{"formula": "ordered W₀.₂₅Mo₀.₇₅C", "sg": "Imm2", "case": "shear strain of +4.5% between the [001] and [010] directions", "xc": "PET-MAD-S 1.6 (machine-learned potential)", "energy relative to the unstrained cell [meV/atom]": 10.02, "shear stress [GPa]": 7.455}
{"formula": "AlGaInAs₃", "sg": "Cm", "xc": "GGA-PBEsol", "volume [Å³ per atom]": 24.5}
{"formula": "FeCaOS", "sg": "Cmc2₁", "case": "(001) in-plane biaxial strain of -1.5%", "xc": "MS2", "net moment [μB per atom]": 0.00}
{"formula": "ordered PdSi₀.₂₅Ge₀.₇₅", "sg": "P2₁/m", "case": "under 9 GPa pressure", "xc": "DFT-LDA", "density of states within about 0.4 eV of the Fermi level [states/eV per atom]": 0.264}
{"formula": "ordered In₀.₅Al₀.₅As₀.₅Sb₀.₅", "sg": "Pmm2", "case": "uniaxial strain ε = +3.6% along [001]", "xc": "GGA-PBEsol", "lowest optical phonon at the zone centre (negative if imaginary) [cm⁻¹]": 54.09}
{"formula": "4H-SiC", "sg": "P63mc", "case": "started as P63mc (form 1)", "expt.": "SiC (cubic, F-43m): smallest direct gap 6.0 eV (300 K)", "xc": "HSE", "calculated smallest direct gap [eV]": 4.449}
{"formula": "SnVSr₂S₆", "sg": "P3̄m1", "case": "under 1.5 GPa pressure", "xc": "GGA-PBEsol", "volume [Å³ per atom]": 21.2}
{"formula": "HfVCN", "sg": "R3m", "xc": "PBEsol+SOC", "density of states within about 0.2 eV of the Fermi level [states/eV per atom]": 0.426, "mean Fermi velocity [10⁵ m/s]": 4.188}
{"formula": "hcp La", "sg": "P6₃/mmc", "case": "relaxed from hcp", "expt.": "La (hexagonal, P63/mmc): bulk modulus 28 GPa", "xc": "r²SCAN", "bulk modulus [GPa]": 25}
{"formula": "ZrBaGe₂", "sg": "Pmn2₁", "case": "uniaxial strain ε = -2% along [010]", "xc": "DFT-LDA", "longest distance from Ge to its first shell of neighbours [Å]": 3.212, "mean transverse strain [%]": 0.646}
{"formula": "AgHF₂", "sg": "R3̄m", "xc": "PET-MAD-S 1.6 (machine-learned potential)", "volume [Å³ per atom]": 13.8}
{"formula": "SnSi₂", "sg": "P3m1", "xc": "MACE-MPA-0 (machine-learned potential)", "volume [Å³ per atom]": 25.0}
{"formula": "GeSe", "case": "sheet", "xc": "GGA-PBE", "electron affinity [eV]": 3.41}
{"formula": "YAlN2", "sg": "I41/amd", "xc": "HSE06@PBE", "calculated smallest direct gap [eV]": 2.302}
{"formula": "BaCaHf2O6", "sg": "P4mm", "case": "P4mm order with 67% unlike pairs", "xc": "MACE-MPA-0 (machine-learned potential)", "volume [Å³ per atom]": 14.5}
{"formula": "FeCoO2", "sg": "P-3m1", "xc": "GGA-PBEsol", "volume [Å³ per atom]": 9.3}